Compound; Case; Theory; Remark; Result
non-crystalline SiO2 with 4.1 surface OH groups per square nanometer; "reaction O-H* + AlEt3 → O-AlEt2* + C2H6 (AlEt3 = triethylaluminium) at a full inhibitor layer of (dimethylamino)trimethylsilane (bound by SiMe3(NMe2) + H* → SiC3H9* + C2H7N; 2.8 per nm²), 1.45 nm² supercell, gas pressure 10 Pa"; transition-state theory on HSE06-D3(BJ)//r²SCAN+rVV10; "not checked against measurements; one patch of a glass that a learned potential made; the slab has a lower form; with estimated vibrations"; "activation energy for reaction out of the adsorbed state from the Arrhenius equation at 250 °C 1.72 eV; log10 k_fwd (k_fwd in s⁻¹, adsorbed reactant) at 250 °C -6.6; log10 of the backward rate constant (s⁻¹) at 250 °C -19.0; base-10 logarithm of the reactive sticking coefficient, 250 °C -18.0"
non-crystalline Al2O3 with 7.2 surface OH groups per square nanometer; reaction O-H* + APTES → O-Si(OEt)2(C3H8N)* + EtOH (APTES = (3-aminopropyl)triethoxysilane), 1.11 nm² supercell, gas pressure 10 Pa; transition-state theory on r²SCAN+rVV10; "this method missed its lab check on sticking probabilities; crowded by its periodic images; one patch of a glass that a learned potential made; the slab has a lower form"; "activation energy for reaction out of the adsorbed state from the Arrhenius equation at 250 °C 1.15 eV; log10 of the prefactor of the reaction from the adsorbed state in s⁻¹ at 250 °C 11.9; log10 k_fwd (k_fwd in s⁻¹, adsorbed reactant) at 250 °C 0.8; log10 of the backward rate constant (s⁻¹) at 250 °C -3.3; base-10 logarithm of the reactive sticking coefficient, 250 °C -0.1"
clean (110) facet of W; reaction phenol → OPh* + H* (by O-H scission), 1.13 nm² supercell, gas pressure 10 Pa; transition-state theory on optB88-vdW//r²SCAN+rVV10; r2SCAN+rVV10 missed its lab check on sticking probabilities; "activation energy for reaction out of the adsorbed state from the Arrhenius equation at 250 °C 0.20 eV; log10 k_fwd (k_fwd in s⁻¹, adsorbed reactant) at 250 °C 11.1; log10 of the backward rate constant (s⁻¹) at 250 °C -0.5; base-10 logarithm of the reactive sticking coefficient, 250 °C 0.0"
amorphous Si3N4 with 4.3×10¹⁴ cm⁻² NH2 and 4.3×10¹⁴ cm⁻² NH; "reaction N-H* + Ru(dmpd)2 → N-Ru(dmpd)* + Hdmpd (Ru(dmpd)2 = bis(2,4-dimethylpentadienyl)ruthenium) at a full inhibitor layer of acetic acid (bound by AcOH + NH2* → C2H3O2* + NH3; 4.3 per nm²), 1.16 nm² supercell, gas pressure 10 Pa"; transition-state theory on HSE06-D3(BJ)//r²SCAN+rVV10; "not checked against measurements; a higher saddle may lie on the way; a spectator ligand has slipped on or left its metal; its edge-sharing tetrahedra may be unusually reactive; one patch of a glass that a learned potential made; the slab has a lower form; with estimated vibrations"; "activation energy for reaction out of the adsorbed state from the Arrhenius equation at 250 °C 3.55 eV; log10 k_fwd (k_fwd in s⁻¹, adsorbed reactant) at 250 °C -21.3; log10 of the backward rate constant (s⁻¹) at 250 °C 8.9; base-10 logarithm of the reactive sticking coefficient, 250 °C -33.9"